Computed values

At the PET-OMat-S (machine-learned potential) level, MnCo<sub>4</sub>Ga<sub>3</sub> (space group Pmmm, No. 47) (ε<sub>biax</sub> = +2.4% in the (100) plane) shows a total energy per atom referenced to zero strain of 7.400 meV atom⁻¹ and a half-trace of the in-plane stress tensor (compression negative) of 4.246 GPa.
According to PBEsol+D3(BJ), SiC<sub>2</sub>N<sub>4</sub> (space group Pn-3m, No. 224) (+3% biaxial (001) strain at constant perpendicular cell length) has a total energy per atom referenced to zero strain of 23.64 meV atom⁻¹ and a half-trace of the in-plane stress tensor (compression negative) of 5.873 GPa.
At the WC level, MgGeN<sub>2</sub> (space group R-3m, No. 166) (+1% strain along [1-100], no Poisson relaxation) shows a total energy per atom referenced to zero strain of 1.323 meV atom⁻¹ and a uniaxial tensile stress (negative in compression) of 4.308 GPa.
At the r2SCAN level, Ca2N2Br (space group C2/c) (-1% biaxial strain in the (010) plane) shows a total energy per atom referenced to zero strain of 1.360 meV atom⁻¹ and a half-trace of the in-plane stress tensor (compression negative) of -1.071 GPa.
At the PBEsol level, a sheet of Sb2S3 (+1.6% uniaxial strain along a shortest lattice vector) shows a total energy per atom referenced to zero strain of 1.400 meV atom⁻¹ and a 2D uniaxial stress σ (positive in tension) of 0.676 N/m.
According to CHGNet 0.3.0 (machine-learned potential), Ba2MnP2O8 (space group C2/m) (-1.6% biaxial strain in the (001) plane) has a total energy per atom referenced to zero strain of 3.160 meV atom⁻¹ and a half-trace of the in-plane stress tensor (compression negative) of -1.872 GPa.
At the MS-PBEl level, Ag2Al2S3Te (space group C2) (-0.8% uniaxial strain along [001]) shows a total energy per atom referenced to zero strain of 0.196 meV atom⁻¹ and a uniaxial tensile stress (negative in compression) of -0.306 GPa.
At the SevenNet-l3i5 (machine-learned potential) level, CoPtCu<sub>5</sub> (space group R3m, No. 160) (+2.4% biaxial (0001) strain at constant perpendicular cell length) shows a total energy per atom referenced to zero strain of 18.48 meV atom⁻¹ and a half-trace of the in-plane stress tensor (compression negative) of 9.176 GPa.